Relaxed structures from a DFT study of Co on W's site beside an adatom of H in free-standing monolayer 2H-WSe2

They can include metastable forms and reference structures, such as a clean host or a free molecule. Learned potentials proposed many of the starting structures, and made any amorphous part.

A slab (CoHSe72W35, net moment 4 μB), relaxed in r2SCAN+rVV10:
109
Lattice="19.7951 0 0 -9.8975 17.143 0 0 0 19" pbc="T T F"
Se 3.282 1.894 7.21
Se 6.602 1.901 7.213
Se 9.902 1.903 7.234
Se -0.023 2.009 7.188
Se -1.67 4.797 7.227
Se 1.653 4.815 7.199
Se 4.948 4.765 7.213
Se 8.249 4.761 7.23
Se 11.546 4.758 7.242
Se -3.305 7.626 7.236
Se -0.003 7.639 7.227
Se 3.304 7.637 7.226
Se 6.6 7.622 7.234
Se 9.895 7.618 7.242
Se 13.193 7.616 7.243
Se -4.945 10.466 7.236
Se -1.644 10.478 7.233
Se 1.657 10.487 7.236
Se 4.954 10.485 7.248
Se -6.577 13.297 7.227
Se -3.283 13.32 7.227
Se 0.014 13.333 7.236
Se -8.169 16.117 7.188
Se -4.9 16.166 7.199
Se -1.631 16.184 7.226
Se 1.66 16.19 7.248
Se 13.197 1.899 7.262
Se 16.484 1.881 7.284
Se 14.839 4.757 7.25
Se 8.244 10.478 7.262
Se 11.541 10.471 7.25
Se 3.317 13.343 7.269
Se 6.607 13.348 7.282
Se 9.871 13.333 7.284
Se 4.966 16.189 7.282
Se 8.382 16.267 7.548
Co 0.311 0.178 8.77
W 9.898 0 8.901
W -1.683 2.913 8.903
W 1.624 2.917 8.853
W 4.942 2.852 8.868
W 8.242 2.852 8.89
W 11.537 2.857 8.911
W 14.838 2.865 8.931
W -3.307 5.732 8.907
W 0.002 5.734 8.887
W 3.302 5.726 8.88
W 6.592 5.71 8.89
W 9.893 5.711 8.903
W 13.191 5.715 8.91
W -4.949 8.57 8.906
W -1.651 8.578 8.899
W 1.65 8.58 8.895
W 4.95 8.57 8.901
W 8.244 8.562 8.911
W 11.545 8.565 8.91
W -6.586 11.411 8.908
W -3.294 11.422 8.899
W 0.004 11.43 8.902
W 3.299 11.423 8.915
W 6.588 11.422 8.932
W 9.901 11.416 8.931
W -8.216 14.228 8.904
W -4.93 14.276 8.887
W -1.641 14.281 8.895
W 1.646 14.287 8.915
W -6.559 17.089 8.853
W -3.287 17.138 8.881
W 3.29 17.136 8.932
W 16.407 0.019 9.009
W 8.222 14.197 9.009
W 4.955 14.288 8.955
Se -0.005 1.934 10.503
Se 3.268 1.886 10.5
Se 6.581 1.902 10.544
Se 4.939 4.747 10.544
Se 1.654 4.781 10.548
Se -8.224 16.17 10.503
Se -4.929 16.184 10.548
Se 9.881 1.905 10.567
Se 13.177 1.912 10.588
Se 16.492 1.953 10.612
Se -1.646 4.801 10.571
Se 8.237 4.754 10.558
Se 11.537 4.763 10.573
Se 14.839 4.78 10.582
Se -3.298 7.63 10.573
Se 0.002 7.628 10.56
Se 3.297 7.616 10.558
Se 6.591 7.603 10.567
Se 9.894 7.608 10.573
Se 13.196 7.618 10.574
Se -4.937 10.47 10.573
Se -1.646 10.477 10.566
Se 1.645 10.472 10.572
Se 4.937 10.455 10.583
Se 8.245 10.454 10.588
Se 11.56 10.459 10.582
Se -6.562 13.316 10.571
Se -3.289 13.329 10.56
Se -0.005 13.33 10.572
Se 3.28 13.322 10.589
Se 6.558 13.278 10.645
Se 9.938 13.304 10.612
Se -1.652 16.188 10.558
Se 1.626 16.189 10.582
Se 4.881 16.181 10.645
Se 8.203 16.163 10.7
H 7.349 15.67 11.812

A slab (CoHSe72W35, charge +1, net moment 1 μB), relaxed in r2SCAN+rVV10:
109
Lattice="19.7951 0 0 -9.8975 17.143 0 0 0 19" pbc="T T F"
Se 3.32 1.921 7.181
Se 6.614 1.905 7.21
Se 9.913 1.901 7.232
Se 0.028 2.004 7.152
Se 14.853 4.736 7.242
Se -1.653 4.781 7.217
Se 1.669 4.83 7.175
Se 4.966 4.778 7.203
Se 8.262 4.76 7.225
Se 11.558 4.75 7.24
Se -3.305 7.62 7.229
Se -0.002 7.645 7.212
Se 3.309 7.643 7.218
Se 6.607 7.623 7.231
Se 9.901 7.613 7.24
Se 13.197 7.608 7.237
Se -4.96 10.474 7.233
Se -1.654 10.485 7.227
Se 1.653 10.492 7.234
Se -6.61 13.327 7.215
Se -3.304 13.334 7.227
Se 0.005 13.339 7.236
Se -8.269 16.198 7.234
Se -4.939 16.185 7.194
Se -1.644 16.191 7.226
Se 16.516 1.829 7.292
Se 13.218 1.889 7.266
Se 4.953 10.484 7.251
Se 8.241 10.471 7.266
Se 11.534 10.47 7.251
Se 3.315 13.341 7.278
Se 6.605 13.342 7.306
Se 9.846 13.325 7.297
Se 1.662 16.188 7.255
Se 4.976 16.173 7.309
Se 8.42 16.253 7.635
Co 0.322 0.335 8.707
W 3.311 0 8.843
W 1.662 2.928 8.826
W 6.588 0.001 8.878
W 9.893 0.002 8.903
W 11.552 2.849 8.912
W 14.869 2.848 8.93
W -1.621 2.879 8.882
W 4.957 2.868 8.861
W 8.254 2.853 8.888
W -3.299 5.712 8.896
W 0.015 5.737 8.869
W 3.312 5.729 8.871
W 6.604 5.711 8.887
W 9.904 5.706 8.901
W 13.207 5.704 8.905
W -1.651 8.578 8.889
W 1.649 8.579 8.888
W 4.952 8.567 8.9
W 8.249 8.556 8.913
W 11.552 8.558 8.908
W 14.844 8.568 8.899
W -3.307 11.43 8.893
W -0.006 11.433 8.899
W 3.295 11.42 8.92
W 6.587 11.408 8.943
W 9.893 11.406 8.94
W 13.191 11.432 8.903
W 11.541 14.224 8.904
W -4.964 14.296 8.882
W -1.655 14.289 8.893
W 1.64 14.284 8.921
W 3.296 17.135 8.941
W 4.949 14.274 8.978
W 6.544 17.115 9.04
W 8.21 14.177 9.057
Se 0.042 1.881 10.435
Se -8.379 16.249 10.399
Se 3.29 1.915 10.502
Se 6.588 1.907 10.541
Se -1.623 4.783 10.545
Se 1.663 4.784 10.536
Se 4.949 4.758 10.541
Se 0.001 7.626 10.55
Se -4.977 16.204 10.543
Se 9.89 1.905 10.569
Se 13.197 1.913 10.591
Se 16.536 1.925 10.609
Se 8.247 4.754 10.557
Se 11.551 4.758 10.571
Se 14.859 4.766 10.578
Se -3.294 7.621 10.56
Se 3.296 7.615 10.553
Se 6.595 7.599 10.567
Se 9.903 7.602 10.574
Se 13.205 7.609 10.571
Se 4.928 10.442 10.589
Se 8.244 10.437 10.599
Se -4.95 10.476 10.563
Se -1.659 10.479 10.559
Se 1.634 10.468 10.569
Se 11.564 10.452 10.581
Se -6.586 13.342 10.573
Se -3.313 13.341 10.55
Se -0.022 13.331 10.572
Se 3.264 13.312 10.602
Se 9.938 13.282 10.638
Se -1.67 16.195 10.556
Se 1.619 16.189 10.587
Se 6.538 13.243 10.672
Se 4.871 16.172 10.658
Se 8.171 16.107 10.815
H 7.238 15.591 11.848

A slab (CoHSe72W35, charge +1, net moment 1 μB), relaxed in r2SCAN+rVV10:
109
Lattice="19.7951 0 0 -9.8975 17.143 0 0 0 19" pbc="T T F"
Se 13.177 1.908 7.635
Se 16.47 1.926 7.608
Se -0.033 2.002 7.595
Se -1.671 4.833 7.602
Se 1.654 4.777 7.65
Se 14.826 4.782 7.628
Se -3.308 7.646 7.642
Se 0.005 7.644 7.64
Se 6.614 13.328 7.648
Se 4.937 16.187 7.621
Se 3.273 1.814 7.737
Se 6.573 1.888 7.701
Se 9.878 1.903 7.659
Se 4.94 4.73 7.677
Se 8.234 4.751 7.671
Se 11.53 4.764 7.651
Se 3.308 7.618 7.659
Se 6.599 7.608 7.668
Se 9.893 7.618 7.67
Se 13.186 7.627 7.658
Se -4.95 10.486 7.679
Se -1.649 10.492 7.661
Se 1.658 10.485 7.654
Se 4.965 10.475 7.663
Se 8.267 10.476 7.686
Se 11.554 10.477 7.7
Se -6.599 13.345 7.748
Se -3.312 13.341 7.713
Se -0.001 13.338 7.663
Se 3.308 13.335 7.655
Se 9.96 13.34 7.745
Se -1.662 16.188 7.685
Se 1.643 16.192 7.651
Se 8.266 16.2 7.673
Se -4.974 16.167 7.752
Se -8.428 16.261 8.131
Co 19.435 0.354 9.159
W 9.904 0.004 9.33
W 13.203 0.004 9.304
W 16.474 0.007 9.273
W 8.241 2.85 9.342
W -1.671 2.937 9.258
W 1.62 2.881 9.32
W 11.538 2.856 9.314
W 14.833 2.873 9.287
W -0.016 5.736 9.299
W 3.299 5.711 9.328
W 6.586 5.704 9.337
W 9.889 5.709 9.329
W 13.188 5.714 9.312
W 16.481 5.733 9.296
W -1.647 8.578 9.314
W 1.654 8.577 9.317
W 4.953 8.568 9.329
W 8.244 8.56 9.34
W 11.546 8.559 9.343
W 14.844 8.567 9.326
W -3.289 11.417 9.35
W 0.01 11.432 9.326
W 3.31 11.43 9.321
W 6.606 11.435 9.336
W 8.249 14.225 9.342
W 1.657 14.29 9.32
W 4.966 14.299 9.312
W 4.922 2.843 9.368
W -6.58 11.406 9.377
W 9.906 11.413 9.378
W -4.941 14.27 9.421
W -1.633 14.283 9.351
W -3.291 17.134 9.377
W 11.606 14.168 9.517
W -6.523 17.107 9.497
Se 8.342 16.243 10.848
Se -0.053 1.912 10.88
Se 16.494 1.923 10.932
Se 6.6 1.913 11.026
Se 9.906 1.906 10.997
Se 13.202 1.911 10.967
Se -1.669 4.793 10.965
Se 1.623 4.788 10.979
Se 4.935 4.765 11.011
Se 8.244 4.759 11.001
Se 11.547 4.756 10.984
Se 14.842 4.763 10.966
Se -3.295 7.617 10.979
Se 0 7.627 10.977
Se 3.295 7.622 10.99
Se 6.59 7.61 11.002
Se 9.892 7.603 11.004
Se 13.201 7.6 10.994
Se -4.921 10.435 11.019
Se 11.553 10.437 11.032
Se -1.628 10.465 10.997
Se 1.661 10.478 10.987
Se 4.95 10.477 10.994
Se 8.233 10.455 11.015
Se -3.25 13.305 11.035
Se 0.029 13.329 11
Se 3.314 13.342 10.978
Se 6.581 13.342 11.009
Se -1.609 16.188 11.017
Se 1.671 16.196 10.983
Se 4.969 16.208 10.971
Se 3.253 1.918 11.055
Se -6.512 13.218 11.126
Se 9.86 13.291 11.081
Se -4.838 16.164 11.111
H -9.181 16.682 11.109
Se -7.923 15.964 11.405

A slab (CoHSe72W35, charge +1, net moment 3 μB), relaxed in r2SCAN+rVV10:
109
Lattice="19.7951 0 0 -9.8975 17.143 0 0 0 19" pbc="T T F"
Se 3.322 1.917 7.162
Se 6.62 1.905 7.194
Se 9.908 1.904 7.221
Se 0 1.966 7.167
Se 14.839 4.749 7.237
Se -1.661 4.783 7.191
Se 1.661 4.81 7.169
Se 4.961 4.78 7.194
Se 8.258 4.767 7.212
Se 11.549 4.758 7.229
Se -3.306 7.618 7.22
Se -0.002 7.633 7.21
Se 3.307 7.639 7.208
Se 6.604 7.627 7.221
Se 9.896 7.622 7.229
Se 13.193 7.616 7.223
Se -4.953 10.469 7.22
Se -1.646 10.477 7.213
Se 1.656 10.486 7.226
Se 4.953 10.488 7.244
Se 11.533 10.475 7.237
Se -6.586 13.312 7.191
Se -3.287 13.324 7.21
Se 0.013 13.333 7.225
Se -8.194 16.159 7.168
Se -4.9 16.175 7.169
Se -1.628 16.186 7.207
Se 1.662 16.187 7.244
Se 13.197 1.894 7.253
Se 16.477 1.856 7.282
Se 8.239 10.481 7.253
Se 3.319 13.344 7.271
Se 9.847 13.34 7.282
Se 6.604 13.354 7.295
Se 4.97 16.184 7.295
Se 8.42 16.29 7.635
Co 0.488 0.282 8.69
W 1.657 2.905 8.814
W 4.957 2.862 8.845
W -6.551 17.124 8.814
W 9.894 0.001 8.891
W 8.25 2.86 8.875
W 11.541 2.856 8.902
W 14.835 2.859 8.923
W 18.101 2.911 8.876
W -3.295 5.713 8.888
W 0.003 5.714 8.862
W 3.303 5.725 8.861
W 6.603 5.714 8.875
W 9.897 5.713 8.89
W 13.194 5.718 8.895
W -1.653 8.576 8.88
W 1.653 8.573 8.88
W 4.949 8.567 8.891
W 8.245 8.566 8.902
W 11.55 8.565 8.895
W 14.842 8.568 8.888
W -6.597 11.432 8.888
W -3.296 11.422 8.88
W -0.003 11.426 8.889
W 3.294 11.421 8.912
W 6.588 11.418 8.932
W 9.894 11.417 8.923
W 11.573 14.219 8.876
W -4.947 14.287 8.862
W -1.646 14.287 8.88
W 1.641 14.284 8.912
W -3.287 17.139 8.861
W 3.286 17.138 8.933
W 16.403 0.005 9.038
W 8.207 14.202 9.038
W 4.951 14.286 8.969
Se 0.003 1.828 10.395
Se -8.312 16.231 10.394
Se 3.294 1.901 10.482
Se 6.591 1.905 10.526
Se 1.654 4.757 10.524
Se 4.946 4.754 10.526
Se 8.243 4.758 10.548
Se 0.001 7.615 10.536
Se 3.295 7.609 10.546
Se -3.302 13.335 10.536
Se -4.949 16.195 10.524
Se -1.659 16.19 10.546
Se 9.882 1.907 10.557
Se 13.174 1.916 10.586
Se 16.494 1.958 10.61
Se -1.631 4.784 10.557
Se 11.542 4.766 10.561
Se 14.843 4.782 10.567
Se -3.297 7.621 10.551
Se 6.593 7.603 10.557
Se 9.899 7.611 10.561
Se 13.199 7.62 10.562
Se 4.93 10.447 10.578
Se 8.247 10.45 10.586
Se -4.945 10.476 10.551
Se -1.653 10.473 10.552
Se 1.635 10.463 10.561
Se 11.563 10.462 10.567
Se -6.569 13.338 10.558
Se -0.018 13.326 10.561
Se 3.268 13.315 10.592
Se 9.944 13.304 10.61
Se 1.615 16.188 10.578
Se 6.546 13.259 10.66
Se 4.859 16.181 10.66
Se 8.172 16.146 10.776
H 7.275 15.628 11.838

A slab (CoHSe72W35, charge +1, net moment 3 μB), relaxed in r2SCAN+rVV10:
109
Lattice="19.7951 0 0 -9.8975 17.143 0 0 0 19" pbc="T T F"
Se 13.17 1.908 7.638
Se 16.468 1.921 7.609
Se -0.006 1.962 7.631
Se -1.662 4.811 7.616
Se 1.661 4.776 7.644
Se 14.83 4.783 7.638
Se 6.592 13.316 7.644
Se 4.9 16.177 7.616
Se 8.195 16.167 7.631
Se 3.312 1.842 7.749
Se 6.593 1.891 7.706
Se 9.883 1.905 7.667
Se 4.953 4.742 7.691
Se 8.242 4.758 7.678
Se 11.533 4.77 7.656
Se -3.306 7.64 7.651
Se 0.004 7.63 7.657
Se 3.309 7.615 7.669
Se 6.604 7.616 7.673
Se 9.898 7.626 7.678
Se 13.189 7.632 7.667
Se -4.951 10.489 7.692
Se -1.652 10.485 7.671
Se 1.65 10.476 7.659
Se 4.957 10.47 7.669
Se 8.267 10.482 7.691
Se 11.556 10.488 7.707
Se -3.317 13.344 7.724
Se -0.009 13.331 7.671
Se 3.292 13.324 7.657
Se 9.958 13.354 7.749
Se -1.662 16.185 7.692
Se 1.628 16.186 7.651
Se -6.599 13.358 7.758
Se -4.971 16.179 7.758
Se -8.429 16.295 8.142
Co 19.288 0.292 9.163
W 9.903 0.002 9.336
W -1.67 2.912 9.266
W 1.692 2.913 9.336
W 11.541 2.863 9.319
W 14.832 2.866 9.29
W -3.305 5.728 9.306
W -0.004 5.713 9.312
W 3.294 5.711 9.339
W 6.6 5.718 9.346
W 9.896 5.715 9.336
W 13.189 5.717 9.32
W -1.651 8.572 9.325
W 1.655 8.575 9.327
W 4.954 8.568 9.337
W 8.246 8.568 9.346
W 14.847 8.566 9.336
W 0.007 11.425 9.335
W 3.299 11.422 9.327
W 6.599 11.434 9.34
W 8.221 14.221 9.336
W 1.648 14.287 9.325
W 4.948 14.29 9.312
W 3.284 17.141 9.306
W 6.54 17.133 9.266
W 4.957 2.853 9.381
W 8.252 2.856 9.351
W 11.55 8.569 9.351
W -6.582 11.415 9.386
W -3.288 11.417 9.36
W 9.905 11.423 9.381
W -4.942 14.282 9.431
W -1.635 14.282 9.36
W -3.28 17.136 9.386
W -8.19 14.196 9.516
W -6.492 17.137 9.516
Se -0.016 1.862 10.863
Se 16.487 1.91 10.934
Se 8.277 16.227 10.863
Se 6.624 1.915 11.039
Se 9.913 1.908 11.002
Se 13.198 1.908 10.97
Se -1.66 4.765 10.973
Se 1.63 4.79 11.012
Se 4.952 4.781 11.019
Se 8.254 4.767 11.01
Se 11.55 4.76 10.993
Se 14.844 4.759 10.97
Se -3.294 7.61 10.991
Se 0 7.615 10.983
Se 3.298 7.622 10.999
Se 6.596 7.62 11.012
Se 9.896 7.612 11.01
Se 13.202 7.604 11.003
Se -4.923 10.44 11.027
Se 11.55 10.449 11.039
Se -1.629 10.46 11.008
Se 1.656 10.472 10.999
Se 4.946 10.476 10.999
Se 8.233 10.464 11.019
Se -3.254 13.307 11.044
Se 0.024 13.324 11.007
Se 3.302 13.335 10.983
Se 6.564 13.337 11.012
Se -1.605 16.186 11.027
Se 1.66 16.191 10.991
Se 4.94 16.198 10.973
Se 3.297 1.954 11.074
Se -6.522 13.236 11.131
Se 9.854 13.311 11.074
Se -4.826 16.173 11.131
H -9.187 16.736 11.089
Se -7.934 16.009 11.391

A slab (CoHSe72W35, charge +2), relaxed in HSE06:
109
Lattice="19.7233 0 0 -9.8616 17.0809 0 0 0 19" pbc="T T F"
Se 0.022 1.932 7.166
Se 3.324 1.919 7.155
Se 6.598 1.905 7.188
Se 9.875 1.9 7.211
Se 13.159 1.888 7.248
Se 11.51 4.741 7.219
Se 14.791 4.724 7.221
Se -1.649 4.751 7.192
Se 1.658 4.78 7.169
Se 4.949 4.761 7.188
Se 8.231 4.752 7.205
Se -3.293 7.585 7.208
Se 0.001 7.601 7.195
Se 3.296 7.605 7.201
Se 6.583 7.601 7.211
Se 9.861 7.597 7.219
Se 13.144 7.588 7.212
Se -4.939 10.436 7.208
Se -1.643 10.439 7.203
Se 1.649 10.445 7.215
Se 4.935 10.445 7.236
Se 11.487 10.447 7.221
Se 8.215 10.452 7.248
Se -6.572 13.277 7.192
Se -3.278 13.28 7.195
Se 0.008 13.286 7.215
Se -8.177 16.133 7.166
Se -4.892 16.126 7.169
Se -1.627 16.132 7.201
Se 1.652 16.131 7.236
Se 16.442 1.825 7.282
Se 3.298 13.291 7.262
Se 6.563 13.297 7.288
Se 9.801 13.326 7.282
Se 4.935 16.116 7.288
Se 8.337 16.2 7.617
Co 0.35 0.202 8.668
W 3.322 0.008 8.812
W 1.668 2.872 8.812
W 4.946 2.855 8.841
W 6.583 0.006 8.852
W 9.857 0.007 8.88
W 11.504 2.846 8.89
W 14.802 2.847 8.911
W -1.631 2.872 8.869
W 8.225 2.851 8.866
W 0.006 5.696 8.85
W 3.297 5.698 8.853
W 6.582 5.697 8.866
W 9.866 5.696 8.877
W 13.154 5.693 8.881
W 16.434 5.681 8.872
W -1.644 8.539 8.864
W 1.644 8.538 8.867
W 4.935 8.532 8.88
W 8.217 8.539 8.89
W 11.508 8.544 8.881
W 14.788 8.537 8.871
W -3.289 11.387 8.864
W -0.004 11.385 8.875
W 3.28 11.375 8.9
W 6.565 11.378 8.923
W 9.866 11.395 8.911
W 13.138 11.391 8.872
W -8.19 14.232 8.869
W -4.925 14.238 8.85
W -1.645 14.235 8.867
W 1.629 14.233 8.9
W 3.275 17.076 8.923
W 4.924 14.229 8.961
W 8.145 14.151 9.036
W 6.466 17.059 9.036
Se 0.016 1.818 10.393
Se -8.279 16.185 10.393
Se 3.294 1.901 10.488
Se 6.574 1.902 10.518
Se 9.85 1.903 10.545
Se 1.652 4.739 10.508
Se 4.934 4.741 10.518
Se 8.219 4.745 10.534
Se -1.624 4.762 10.531
Se 11.504 4.751 10.546
Se -3.285 7.59 10.529
Se 0 7.586 10.524
Se 3.283 7.579 10.53
Se 6.574 7.578 10.545
Se 9.867 7.587 10.546
Se 13.153 7.593 10.542
Se -4.931 10.44 10.529
Se -1.651 10.433 10.531
Se 1.626 10.421 10.545
Se -6.549 13.293 10.531
Se -3.291 13.287 10.524
Se -0.023 13.277 10.545
Se -4.931 16.142 10.508
Se -1.657 16.134 10.53
Se 13.135 1.914 10.569
Se 16.454 1.929 10.596
Se 14.795 4.76 10.554
Se 4.91 10.403 10.564
Se 8.225 10.418 10.569
Se 11.52 10.432 10.554
Se 3.243 13.259 10.579
Se 9.898 13.284 10.596
Se 1.603 16.131 10.564
Se 6.5 13.198 10.654
Se 4.818 16.111 10.654
Se 8.088 16.057 10.804
H 7.178 15.531 11.845

A slab (CoHSe72W35, charge +2), relaxed in HSE06:
109
Lattice="19.7233 0 0 -9.8616 17.0809 0 0 0 19" pbc="T T F"
Se -0.025 1.937 7.614
Se 9.843 1.902 7.647
Se 13.119 1.907 7.622
Se 16.393 1.922 7.59
Se -1.662 4.783 7.605
Se 1.649 4.75 7.633
Se 11.487 4.755 7.64
Se 14.77 4.766 7.622
Se -3.298 7.608 7.635
Se 0 7.601 7.633
Se 3.294 7.584 7.648
Se 13.135 7.606 7.647
Se 1.644 10.438 7.641
Se 4.94 10.436 7.649
Se 3.279 13.28 7.633
Se 6.572 13.278 7.633
Se 1.624 16.133 7.635
Se 4.888 16.128 7.605
Se 8.171 16.134 7.614
Se 3.273 1.811 7.737
Se 6.557 1.888 7.692
Se 4.929 4.718 7.666
Se 8.208 4.742 7.659
Se 6.578 7.589 7.653
Se 9.859 7.602 7.659
Se -4.936 10.448 7.676
Se -1.648 10.445 7.652
Se 8.24 10.453 7.667
Se 11.505 10.459 7.693
Se -6.56 13.302 7.742
Se -3.299 13.291 7.709
Se -0.008 13.285 7.652
Se 9.929 13.34 7.738
Se -4.937 16.111 7.741
Se -1.654 16.131 7.675
Se -8.35 16.208 8.13
Co 19.328 0.227 9.129
W 9.866 0.008 9.316
W 13.135 0.007 9.287
W 16.389 0.013 9.251
W 8.216 2.847 9.33
W 1.631 2.88 9.314
W 11.493 2.854 9.301
W 14.771 2.859 9.275
W 18.044 2.88 9.251
W -0.008 5.696 9.289
W 3.286 5.681 9.314
W 6.567 5.694 9.323
W 9.854 5.698 9.315
W 13.137 5.7 9.301
W 16.423 5.702 9.287
W -1.645 8.538 9.303
W 1.644 8.539 9.302
W 4.935 8.538 9.312
W 8.214 8.547 9.323
W 11.504 8.542 9.33
W 14.787 8.532 9.316
W -3.277 11.372 9.34
W 0.005 11.384 9.312
W 3.288 11.387 9.303
W 6.585 11.394 9.314
W -1.626 14.232 9.34
W 1.644 14.236 9.303
W 4.924 14.24 9.289
W 8.183 14.228 9.315
W 4.917 2.841 9.359
W -6.563 11.378 9.368
W 9.859 11.402 9.36
W -4.918 14.227 9.417
W -3.273 17.076 9.367
W -8.131 14.138 9.507
W -6.446 17.053 9.506
Se -0.027 1.848 10.844
Se 8.246 16.179 10.846
Se 16.417 1.909 10.925
Se -1.66 4.746 10.946
Se 4.921 16.145 10.946
Se 6.589 1.915 11.014
Se 9.872 1.905 10.982
Se 13.144 1.905 10.952
Se 11.502 4.747 10.97
Se 14.784 4.745 10.952
Se 1.621 4.769 10.975
Se 4.925 4.759 10.997
Se 8.218 4.752 10.985
Se -3.284 7.58 10.967
Se -0.002 7.587 10.961
Se 3.283 7.591 10.97
Se 6.569 7.594 10.984
Se 9.855 7.588 10.986
Se 13.148 7.579 10.982
Se -4.906 10.396 11.004
Se -1.623 10.419 10.984
Se 1.651 10.433 10.97
Se 4.929 10.441 10.97
Se 8.202 10.435 10.998
Se 11.498 10.417 11.014
Se -3.231 13.253 11.024
Se 0.027 13.276 10.984
Se 3.289 13.288 10.961
Se 6.542 13.292 10.976
Se -1.595 16.131 11.004
Se 1.655 16.135 10.967
Se 3.26 1.924 11.054
Se -6.479 13.173 11.119
Se 9.824 13.295 11.055
Se -4.784 16.105 11.119
H -9.084 16.638 11.194
Se -7.825 15.905 11.41

A slab (CoHSe72W35, charge +1, net moment 1 μB), relaxed in HSE06:
109
Lattice="19.7233 0 0 -9.8616 17.0809 0 0 0 19" pbc="T T F"
Se 3.303 1.912 7.194
Se 6.592 1.897 7.218
Se 9.874 1.894 7.241
Se 0.022 2.019 7.161
Se 8.229 4.744 7.234
Se 11.512 4.735 7.247
Se -1.651 4.773 7.22
Se 1.663 4.826 7.179
Se 4.946 4.761 7.213
Se -3.294 7.594 7.238
Se -0.003 7.619 7.225
Se 3.297 7.619 7.228
Se 6.581 7.596 7.24
Se 9.863 7.587 7.248
Se 13.148 7.582 7.243
Se -4.937 10.432 7.24
Se -1.645 10.445 7.236
Se 1.647 10.454 7.244
Se -6.57 13.267 7.215
Se -3.284 13.281 7.234
Se 0.007 13.288 7.245
Se -8.193 16.119 7.223
Se -4.895 16.117 7.193
Se -1.632 16.13 7.234
Se 16.438 1.838 7.292
Se 13.159 1.884 7.271
Se 14.794 4.726 7.251
Se 4.932 10.445 7.26
Se 8.208 10.432 7.272
Se 11.493 10.43 7.256
Se 3.3 13.292 7.285
Se 6.571 13.286 7.309
Se 9.813 13.274 7.3
Se 1.653 16.128 7.261
Se 4.948 16.117 7.311
Se 8.367 16.176 7.623
Co 0.368 0.334 8.718
W 1.654 2.944 8.831
W -6.531 17.059 8.842
W 6.572 -0.001 8.884
W 9.859 0.002 8.909
W 8.222 2.843 8.894
W 11.506 2.842 8.916
W 14.801 2.842 8.932
W -1.65 2.888 8.885
W 4.941 2.856 8.865
W -3.286 5.697 8.902
W 0.013 5.714 8.876
W 3.297 5.712 8.877
W 6.579 5.692 8.892
W 9.866 5.687 8.905
W 13.154 5.687 8.91
W -1.648 8.548 8.896
W 4.934 8.537 8.907
W 8.218 8.526 8.918
W 11.509 8.528 8.911
W 14.79 8.536 8.904
W 1.644 8.55 8.895
W -6.575 11.386 8.905
W -3.292 11.385 8.898
W -0.005 11.39 8.906
W 3.282 11.379 8.927
W 6.56 11.365 8.948
W 9.857 11.362 8.94
W -4.936 14.24 8.884
W -1.645 14.235 8.899
W 1.633 14.233 8.927
W 11.519 14.159 8.9
W 3.276 17.073 8.944
W 8.171 14.123 9.049
W 4.927 14.224 8.978
W 6.506 17.068 9.034
Se 0.044 1.888 10.438
Se -8.314 16.17 10.401
Se 3.274 1.903 10.492
Se 6.565 1.9 10.543
Se 4.93 4.739 10.542
Se 1.656 4.777 10.545
Se -4.94 16.136 10.549
Se 9.852 1.899 10.57
Se 13.14 1.906 10.592
Se 16.458 1.933 10.608
Se 8.216 4.737 10.559
Se 11.506 4.743 10.573
Se -1.621 4.77 10.555
Se 14.798 4.754 10.577
Se -3.285 7.595 10.564
Se 0 7.599 10.552
Se 3.285 7.59 10.557
Se 6.571 7.573 10.57
Se 9.866 7.575 10.574
Se 13.155 7.584 10.572
Se -4.93 10.436 10.565
Se -1.652 10.44 10.563
Se 1.628 10.431 10.574
Se 4.909 10.405 10.592
Se 8.215 10.401 10.599
Se 11.523 10.415 10.58
Se 9.904 13.236 10.626
Se -6.551 13.285 10.573
Se -3.296 13.289 10.552
Se -0.02 13.281 10.575
Se 3.253 13.266 10.603
Se -1.658 16.134 10.559
Se 1.612 16.13 10.59
Se 6.511 13.198 10.67
Se 4.851 16.118 10.655
Se 8.136 16.058 10.778
H 7.232 15.559 11.839
